Calculated properties

| formula | case | functional | transition-state Bader charge of the reacting Cu atom [e] |
|---|---|---|---|
| OH-terminated α-cristobalite SiO₂(101), 4.9 single SiOH/nm² | reaction O-Cu(acac)* + H2 → O-CuH* + Hacac (co-reactant's ligand exchange; following O-H* + Cu(acac)2 → O-Cu(acac)* + Hacac; the grafted Cu is bonded to one O of the surface), 1.63 nm² cell | r²SCAN+rVV10 | 1.16 |